First-principles data

At the r2SCAN+rVV10 level, the reaction O-AlEt2* + H2O → O-AlEt(OH)* + C2H6 (co-reactant's ligand exchange; following O-H* + AlEt3 → O-AlEt2* + C2H6; the grafted Al is bonded to one O and one OH of the surface) on hydroxylated α-Al2O3(0001) with 15.3 bridging OH/nm² (in-plane supercell area 1.37 nm²) shows a length of the new Al-O bond in the product of 1.76 Å and a length of the new H-O bond in the product of 0.98 Å.